The (111) surface of L12 TiZn3 (Pm-3m) (11.1 Å film) was studied in GGA-PBE, where its density of states within about 0.2 eV of the Fermi level equals 0.825 states/eV per atom.
Within GGA-PBE, CsCl-type LaHg is found to have a density of states within about 0.2 eV of the Fermi level of 1.466 states/eV per atom and a mean Fermi velocity of 3.142 10⁵ m/s.
Within LDA, a (111) slab of cubic trinickel silicide (Ni₃Si) (Pm3̄m, no. 221) (4.0 Å thick film) is found to have a density of states within about 0.2 eV of the Fermi level of 1.162 states/eV per atom.
Ni3Sn2Bi2 (C2/m) was studied in LDA, where its density of states within about 0.2 eV of the Fermi level equals 0.458 states/eV per atom.
A (100) slab of orthorhombic WRuO₄ (Cmmm, no. 65) (6.8 Å thick film) was studied in GGA-PBE, where its density of states within about 0.2 eV of the Fermi level equals 0.614 states/eV per atom.
A (101̄0) slab of trigonal ZrTi₂N₃ (P3̄m1, no. 164) (10.7 Å thick film) was studied in GGA-PBE, where its density of states within about 0.2 eV of the Fermi level equals 0.480 states/eV per atom.
Within WC, NbSSe (P63mc) is found to have a density of states within about 0.2 eV of the Fermi level of 0.907 states/eV per atom.
A (100) slab of orthorhombic TiPtSi₂ (Pmn2₁, no. 31) (8.0 Å thick film) was studied in LDA, where its density of states within about 0.2 eV of the Fermi level equals 0.501 states/eV per atom.
The (001) surface of NiAu (C2/m) (8.6 Å film) was studied in vdW-DF-C09, where its density of states within about 0.2 eV of the Fermi level equals 1.313 states/eV per atom, its spin polarisation near the Fermi level equals -62.06 % and its largest spin moment on one atom equals 0.504 μB.
A (100) slab of orthorhombic IrNiSi₂ (Pmn2₁, no. 31) (12.2 Å thick film) was studied in optB88-vdW, where its density of states within about 0.2 eV of the Fermi level equals 0.330 states/eV per atom.
The (010) surface of CaSb2 (P21/m) (6.4 Å film) was studied in PW91, where its density of states within about 0.2 eV of the Fermi level equals 0.847 states/eV per atom.
Within r2SCAN+SOC, HfTiN2 (Pmmn) is found to have a density of states within about 0.2 eV of the Fermi level of 0.367 states/eV per atom.
A (100) slab of orthorhombic nickel germanide (Pnma, no. 62) (7.9 Å thick film) was studied in LDA, where its density of states within about 0.2 eV of the Fermi level equals 0.549 states/eV per atom.
A (110) slab of B2 PdAl (6.5 Å thick film) was studied in optB88-vdW, where its density of states within about 0.2 eV of the Fermi level equals 0.401 states/eV per atom.
Within GGA-PBEsol, the (100) surface of gamma-Nb4N3 (I4/mmm) (10.9 Å film) is found to have a density of states within about 0.2 eV of the Fermi level of 0.463 states/eV per atom.
Within WC, the (100) surface of rutile WO2 (P42/mnm) (12.5 Å film) is found to have a density of states within about 0.2 eV of the Fermi level of 0.283 states/eV per atom.